Computed values

- Na4Al3Si3O12Cl (P63, No. 173): DFT-r2SCAN ΔEf -2.89 eV per atom [observed: Na4Al3Si3O12Cl (sodalite, P-43n): formation enthalpy = -3.0322 eV/atom (298.15 K)]
- PaBeC (Cmcm, No. 63): phonons alone in PBEsol, at 300 K electron mean free path at room temperature 5.0 nm
- NiFe2TiO6 (R3, No. 146): r2SCAN+U ΔEf -2.07 eV per atom
- ilmenite-type TiSnO3 (R-3, No. 148): optB86b-vdW ΔEf -2.50 eV per atom
- WReAl (I4mm, No. 107): DFT-r2SCAN magnetization M 0.00 Bohr magnetons per atom
- NaInGeTe4 (I-4, No. 82): DFT-PBEsol ΔEf -0.29 eV per atom
- Zr3Fe8Si (R-3m): DFT-r2SCAN ΔEf -0.24 eV per atom
- BaAu4Cd2 (I4/mcm, No. 140): DFT-r2SCAN ΔEf -0.45 eV per atom
- Rb2HgTe2 (Ibam, No. 72): r2SCAN+rVV10 density 5.08 g/cm3, energy above the convex hull of competing phases -36 meV per atom, energy of cohesion 2.39 eV per atom
- BaMgNH (R3m, No. 160): DFT-r2SCAN magnetization M 0.00 Bohr magnetons per atom
- CsK2Ag3As2 (R-3m, No. 166), temperature: 600, bands: hse06, doping: 20: Boltzmann transport at a constant relaxation time (r2SCAN's bands fitted to HSE06's, with spin-orbit coupling) CRTA Seebeck coefficient α at an n-type carrier density of 10²⁰ cm⁻³ and 600 K -135 uV/K, inertial (conductivity) effective mass at 600 K with 10²⁰ electrons/cm³ 0.39 m0, n-type Fermi surface complexity factor Nv*K* at 10²⁰ cm⁻³ and 600 K 1.8, maximum n-type power factor at 600 K (τ = 10 fs) 26.6 μW/(cm K²), maximum n-type power factor along the best axis at 600 K (τ = 10 fs) 26.6 μW/(cm K²), thermoelectric power factor (PF) anisotropy ratio, best/worst axis, with electron doping optimized for the best axis (T = 600 K) 1.0
- Ag2Sb4Te3 (P-3m1, No. 164): DFT-r2SCAN density 7.25 g/cm3, energy above the convex hull of competing phases 90 meV per atom, energy of cohesion 2.52 eV per atom, electronic DOS g(EF) 0.54 per eV per atom
- Y3NiC4 (Immm): DFT-r2SCAN largest site-resolved magnetic moment 0.56 μ_B, magnetic polarization J 0.07 T, Fermi-level spin polarization magnitude 18 %, FM stabilisation energy against the most favourable competing order 2 meV per magnetic atom
- AlSi2P (Pmm2): DFT-r2SCAN magnetization M 0.00 Bohr magnetons per atom
- TlYO2 (P63/mmc, No. 194): DFT-HSE06 ΔEf -2.39 eV per atom
- Sc8O11 (P-1): DFT-r2SCAN density 3.73 g/cm3, energy above the convex hull of competing phases 30 meV per atom, energy of cohesion 7.03 eV per atom
- Y2RuGe2 (C2/m, No. 12): r2SCAN, from the Fermi surface average Drude plasma frequency 1.98 eV
- Rb2Po2O5 (Pba2, No. 32): HSE06 with spin-orbit coupling energy gap Eg from the HSE06 hybrid functional with spin–orbit interaction 1.97 eV, spin splitting at the top of the valence band with the HSE06 hybrid functional 384 meV, Rashba parameter at the valence band maximum (HSE06) 2.18 eV Å, HSE06 VB-edge uniaxial spin fraction 66 %, overall single-axis fraction of the VBM spin texture (HSE06) 66 %, spin splitting at the bottom of the conduction band with the HSE06 hybrid functional 284 meV
- PbGaO(BO3) (Pnma, No. 62): DFT-r2SCAN ΔEf -2.09 eV per atom
- SrPbS2 (R-3m, No. 166): DD-r2SCANH with spin-orbit coupling DD-r²SCANH direct–fundamental gap difference Eg,dir − Eg 0.00 eV
- MgZnGeSe4 (I-4, No. 82): r2SCAN+rVV10 atomic volume 25.5 Å3/atom
- double perovskite Ba2YBiO6: DFT-HSE06 calculated energy band gap 4.05 eV
- Th6Pd5Au3 (R3, No. 146): DFT-r2SCAN ΔEf -0.79 eV per atom
- Pm2GeBr2 (R-3m, No. 166): DFT-HSE06 (remark: 4f levels left out) calculated energy band gap 0.41 eV